DFT results

Task: estimate the DFT-r2SCAN result for Cd₃Mg₄O₇ (R3̄m, rhombohedral).
Answer: hole effective mass m_h* harmonically averaged over directions 1.217 m0

Task: estimate the DFT-PBE result for ordered Sn₁.₅Ge₁.₅N₄ (R3, rhombohedral) (ε_biax = +0.8% in the (0001) plane) (remark: doubtful).
Answer: hole effective mass m_h* harmonically averaged over directions 1.636 m0

Q: What does DFT-PBEsol give for BK₂O₄Sc (F4̄3m, cubic) (remark: doubtful)?
A: The hole effective mass m_h* harmonically averaged over directions is 1.711 m0.

Q: What does DFT-PBE give for Pb₄SSeTe₂ (C2/m, monoclinic) (remark: doubtful)?
A: The hole effective mass m_h* harmonically averaged over directions is 0.133 m0.

Task: estimate the DFT-PBEsol result for C₅Si₄Zr (P3m1, trigonal).
Answer: hole effective mass m_h* harmonically averaged over directions 0.254 m0

Task: estimate the GLLB-SC result for SSeTe₂Zn₄ (P4̄2m, tetragonal).
Answer: hole effective mass m_h* harmonically averaged over directions 0.256 m0

Task: estimate the DFT-PBE result for SrC2-II (C2/c) (-2% uniaxial strain along [001]) (remark: doubtful).
Answer: hole effective mass m_h* harmonically averaged over directions 3.277 m0

Q: What does DFT (LDA) give for Ge₃O₈Ti (Immm, orthorhombic)?
A: The hole effective mass m_h* harmonically averaged over directions is 1.525 m0.

Q: What does TASK give for niningerite (MgS)?
A: The hole effective mass m_h* harmonically averaged over directions is 0.578 m0.

Q: What does RPBE give for CTi3O8 (P3m1)?
A: The hole effective mass m_h* harmonically averaged over directions is 1.814 m0.

Q: What does DFT-r2SCAN give for O₄SiZr (Cm, monoclinic) (remark: doubtful)?
A: The hole effective mass m_h* harmonically averaged over directions is 2.145 m0.

Q: What does DFT-PBE give for AlGaO₆Y₂ (R3, rhombohedral) (remark: doubtful)?
A: The hole effective mass m_h* harmonically averaged over directions is 1.854 m0.

Task: estimate the DFT-PBE result for ordered Hf₀.₇₅Zr₀.₂₅O₂ (Amm2, orthorhombic) (+1.12% [010]/[100] shear strain) (remark: doubtful).
Answer: hole effective mass m_h* harmonically averaged over directions 1.273 m0

Q: What does r2SCAN+rVV10 give for BaO₄Sn₃ (Cm, monoclinic) (pressurized to 2 GPa)?
A: The hole effective mass m_h* harmonically averaged over directions is 1.328 m0.

Task: estimate the PBE+D3(BJ) result for Mo₃S₄Se₄W (Pm, monoclinic) (-3% equibiaxial strain in (001), other strain components zero).
Answer: hole effective mass m_h* harmonically averaged over directions 1.036 m0, strain energy E_s 29.18 meV atom⁻¹ and half-trace of the in-plane stress tensor (compression negative) -8.709 GPa

Q: What does DFT-PBE give for GaAlP2 (P3m1) (+1.2% biaxial strain in the (11-20) plane)?
A: The hole effective mass m_h* harmonically averaged over directions is 0.297 m0, the strain energy E_s is 3.055 meV atom⁻¹ and the half-trace of the in-plane stress tensor (compression negative) is 2.017 GPa.